Simulation summary

compound; case; theory; remark; result
glassy SiO2 of low density; reaction Si-O + NH3 → Si-NH2 + H-O of one molecule with one Si-O bond, for one 1.63 Å Si–O bond chosen for its low-energy transition state, attacked Si coordinated by 4 O, leaving O by 2 Si, Si–O–Si angle 125°; r2SCAN+rVV10; the glass is a bond-switching model; "zero-point vibrational energy correction for the pre-reactive complex with respect to the separated molecule and glass 0.15 eV; zero-point energy (ZPE) contribution to the transition state energy, referenced to the isolated molecule and the empty glass 0.03 eV; ZPVE contribution to the reaction energy ΔEr (w.r.t. the gas-phase reactant and guest-free glass) 0.09 eV"
amorphous phase of In-Ga-Zn-O with 2:1:2 cation stoichiometry; "In atom (bonded to 4 O; 3.74 Å from the defect) at an O vacancy with one H 2.2 Å away (charge -1; as H on metal; the missing O was bonded to 1 In and 3 Zn; the metals nearest to the vacant site are Zn at 1.5 Å, In at 1.9 Å, Zn at 2.4 Å, Zn at 2.5 Å and Zn at 3.7 Å)"; r2SCAN meta-GGA; "not checked against measurements; a learned potential made the glass; metals trap two of the electrons, and in HSE06 such forms are almost never as stable as charge +1; without the cell's charged background, about 0.2 eV higher per unit of positive charge; with the core hole its sign may differ"; "initial-state In 1s core-level binding energy shift relative to the In average in the defect-free film -0.21 eV; initial-state In 1s core-level binding energy shift relative to the same atom in the defect-free structure 0.11 eV"
clean InP(110) surface; etch step SF6(g) → 2 F (each on 1 In) + SF4 (near the surface, with no covalent bond to it) (SF6 breaking its S-F bond), surface area of 1.47 nm² per cell; rev-vdW-DF2//r2SCAN+rVV10; "not checked against measurements; a spin crossing wasn't calculated; its electronic state is in doubt"; activation energy of the reverse reaction 1.45 eV
Ge(111), with one H on each top Ge atom; "band of the Ge-H stretch of GeH bonded to three Ge (the higher in wavenumber of 2 such; 2 modes per cell) at the reacting site after the step Ge-H* + SiMe3(NMe2) → Ge-SiMe3* + HNMe2, 1.2 nm² cell"; rev-vdW-DF2; the product may have lower forms; harmonic band position averaged over modes with intensities as weights 1973 cm⁻¹